Computed values

formula, space group, system, theory, remark, result
ordered Hf0.5Zr0.5S0.5Se1.5, #10, "neutral native Hf interstitial, 24-atom simulation cell, with respect to the elemental phases", PET-OMat-S+D3(BJ) (machine-learned potential), -, E_form -1.7 eV
Ag6LaSr2, #191, "(10-10) facet, 21.3 Å slab", HISS, doubtful: it includes the strain energy of another functional's geometry, surface energy 0.7 J m-2
AuInSc, -, "(11-20)-oriented film, thickness ~9 Å, Mg replacing the outermost In atoms", PBEsol, doubtful, DOS within ~0.2 eV of E_F 0.927 states/eV per atom
S5Se5Ta2W3, #8, "substitutional P on the Se site (site 1 of 5), 1 in every 15 substituted", HSE06+D3(BJ), -, DOS within ~0.4 eV of E_F 0.174 states/eV per atom
PdCuGa, -, "(100) film, about 8 Å thick, with Li for the outermost Cu", PBEsol, -, calculated energy band gap 0.0 eV
Cu2Ni2Ru, #166, "(10-11) facet, 8.8 Å slab", TM, -, DOS within ~0.2 eV of E_F 1.158 states/eV per atom
Pt2SSe5Ta, #156, "neutral Pt vacancy (next to 3 S and 3 Se), supercell of 36 atoms", r2SCAN+D3(BJ), -, DOS within ~0.4 eV of E_F 0.439 states/eV per atom
HfNbSnTi, -, "(110)-oriented film, thickness ~12 Å, Al replacing the outermost Sn atoms", HSE12+SOC, -, calculated energy band gap 0.0 eV
RbSTl, #156, -, r2SCAN+D3(BJ)-ATM, -, V/N 34 A^3/atom
AuIn4Ni, #123, "(101) facet, 11.0 Å slab", AM05, -, DOS within ~0.2 eV of E_F 0.565 states/eV per atom
La4Ge3, I-43d, "neutral La interstitial, 28-atom cell", LDA, doubtful, DOS within ~0.4 eV of E_F 0.625 states/eV per atom
AsAuCa, #187, "(11-20) facet, 10.8 Å slab", r²SCAN, -, surface energy 0.8 J m-2